DFT results

Task: estimate the DFT (r2SCAN) result for ScIn5Al6O18 [Cm].
Answer: K_0 164 GPa

Q: What does hybrid DFT (HSE06) give for Zn₄Ta₂O₉ (zinc tantalum oxide) [No. 165]?
A: The computed band gap is 4.8 eV.

Task: estimate the r2SCAN+rVV10 result for BaNd₅Te₈ (barium neodymium telluride) [No. 82].
Answer: crystal density 6.99 g/cm^3, E_compound − E_competing phases 35 meV atom⁻¹ and total density of states (TDOS) at E_F 0.51 per eV per atom

Task: estimate the r2SCAN+rVV10 result for Bi₂Ni₅Co₄S₈ (bismuth nickel cobalt sulfide) [No. 12].
Answer: shear modulus G 55 GPa and Young's modulus 142 GPa

Q: What does RPBE give for the (001) surface of V2RuB2 [Pmmn]?
A: The ΔE_N (RPBE) is -0.64 eV.

Task: estimate the r2SCAN+rVV10 result for the (110) face of Se₇S₂ [No. 5].
Answer: surface energy per unit area 0.2 J m⁻²

Task: estimate the G0W0 with spin-orbit coupling result for NbO(AsO₄) [No. 19].
Answer: computed band gap 4.8 eV

Q: What does DFT (r2SCAN) give for intermetallic Fe₃Rh₂Ga [No. 164]?
A: The mean atomic volume is 13 Å^3/atom.

Task: estimate the DFT (r2SCAN) result for Ac₄Sb₃F₃ [No. 166].
Answer: shear modulus G 27 GPa and Young's modulus 71 GPa

Task: estimate the r2SCAN+rVV10 result for the (100) face of Na₂Mo₃Te₄ (sodium molybdenum telluride) [No. 2].
Answer: valence band maximum below the vacuum level 3.4 eV

Task: estimate the r2SCAN+D4 result for GeSeS [No. 14].
Answer: net magnetic moment μ 0.0 Bohr magnetons per atom

Task: estimate the DFT (r2SCAN) result for Sc₂CoGe₆ (scandium cobalt germanide) [No. 38].
Answer: K_0 96 GPa